Formula  Space group  Case  experiment  Method  Theoretical band-gap energy [eV]
AlAs  Pa-3  on the lattice of GaAs  unstrained AlAs (phase not stated): band gap = 2.2 eV (at 0 or 4 K)  PBE0  1.71
ScPd6Bi  P4/mmm  -  -  DFT-PBEsol  0.00
Ta3Cu5  P4/mmm  -  -  DFT-PBEsol  0.00
RuHfSi  Pnma  -  -  BEEF-vdW  0.00
InScLa2O6  P21/c  -  -  GW (G₀W₀@r2SCAN)  5.45
SeBr3  Cm  at 3 GPa  -  HSE06+D3  2.26
C14H8CuP6O2  P-1  at 3 GPa  -  HSE06+D3(BJ)  0.00
InZnSbSe  R3m  -  -  rMS-RPBEl  0.00